| Compound | Space group | Case | Functional | Remark | Result |
|---|---|---|---|---|---|
| Y-Ru-Fe compound Y2RuFe3 | #194 | - | PBEsol | without LO-TO splitting | highest zone-center phonon frequency 246 cm-1 |
| Au-Cu-Sn compound Au8CuSn2 | #71 | - | rev-vdW-DF2 | - | density of states within about 0.4 eV of the Fermi level 0.319 states/eV per atom |
| Gd-Cu-Cd compound GdCuCd | #189 | - | HSE03 | - | calculated band gap 0.00 eV |
| BaPtAl2 | R3m | (11-20) surface, 8.7 Å film | SevenNet-0 (machine-learned potential) | - | surface energy 0.68 J/m2 |
| ZrRh6Ge4 | P-6m2 | - | HSE06 | - | density of states within about 0.4 eV of the Fermi level 0.311 states/eV per atom |
| NaInSi2O6 | C2/c | (001) surface, 7.7 Å film | HSE06 | - | surface energy 1.28 J/m2 |
| Ta-Mo compound Ta2Mo3 | #166 | - | HSE06 | doubtful: it includes the strain energy of another functional's geometry | formation energy -0.21 eV/atom |
| MgIrNiGa | F-43m | Pd substituting for Ni, 1 in 8 | r²SCAN | - | lattice constant a 6.008 Å; mean distance from the doped site to its 8 nearest neighbours 2.636 Å; change in volume per atom 0.957 % |
| Sr-Ir-Zn-Ga compound SrIrZnGa | #160 | neutral point defect Va_Ir, 32-site supercell | r²SCAN+rVV10 | - | density of states within about 0.4 eV of the Fermi level 0.447 states/eV per atom |
| Mg-Sc-Ru compound Mg3Sc4Ru | #123 | - | r²SCAN | - | formation energy -0.24 eV/atom |
| Mg2Pt4Pd2B (magnesium platinum palladium boride) | - | (101)-oriented film, t_film ≈ 9 Å, surface ∥ parent {111}_cubic, outermost Mg → Hg | PBEsol | - | work function 5.24 eV |
| Pd-Al compound Pd2Al | - | (001)-oriented film, thickness ≈ 15 Å, Pt substituted for the outermost Pd | vdW-DF3-opt1 | doubtful | density of states within about 0.2 eV of the Fermi level 0.286 states/eV per atom |
| Nb-W-Al compound Nb5W4Al | #123 | - | HSE06 | - | calculated band gap 0.00 eV |
| Ba2IrPt3Ge4 (barium iridium platinum germanide) | #115 | - | PBEsol | - | density of states within about 0.4 eV of the Fermi level 0.545 states/eV per atom |
| Mg6SeTe5 | #12 | - | PBEsol | - | transverse speed of sound in a polycrystal 2.667 km/s; elastic Debye temperature 301.4 K |
| Mn-Co-Ni compound MnCo2Ni4 | #8 | - | MEAM (force field) | - | volume 11.2 Å³/atom |
| Y-Sn compound Y4Sn3 | #220 | neutral point defect Va_Y, in the yttrium-rich limit, using a cell of 28 atoms | LDA | doubtful: it includes the strain energy of another functional's geometry | formation energy 3.36 eV |
| Ir4Ru | I4/m | - | PBEsol+DMFT | - | calculated band gap 0.00 eV |
| MoNi14Ga | P4/mmm | neutral Ni vacancy (site 2 of 5), 32-atom cell | r²SCAN | - | mean outward shift of the defect site's first shell of neighbours -0.023 Å; largest shift of a host atom 0.045 Å |
| Mg-Pt-Al compound MgPt5Al2 | #139 | - | PBEsol | - | elastic constant C33 264.1 GPa; elastic constant C44 95.34 GPa; Poisson's ratio (Hill average) 0.325; longitudinal speed of sound in a polycrystal 4.536 km/s; transverse speed of sound in a polycrystal 2.312 km/s; elastic Debye temperature 315.1 K |
| La2Y3Bi4Sb (lanthanum yttrium bismuth antimonide) | #44 | - | MACE-MPA-0 (machine-learned potential) | - | shear modulus (Hill average) 28.52 GPa; Young's modulus (Hill average) 71.77 GPa; highest zone-centre vibration of the computed cell 140.2 cm⁻¹; energy of mixing from La5Bi4Sb and Y5Bi4Sb in the Immm structure 14.29 meV/atom; Poisson's ratio (Hill average) 0.258; longitudinal speed of sound in a polycrystal 3.432 km/s |
| Ga2In4Se5Te | #156 | point defect Ge_Ga (next to 1 In and 3 Se), 1 out of 6 | PBEsol+D3(BJ) | doubtful | net spin moment of the cell 0.210 μB; largest spin moment on one atom 0.026 μB |
| La-Rh-Hg compound LaRh4Hg | #216 | - | r²SCAN | - | formation energy -0.31 eV/atom |
| Cu3SbTe4 | I-42m | - | HSE06 | doubtful: it includes the strain energy of another functional's geometry | formation energy -0.16 eV/atom |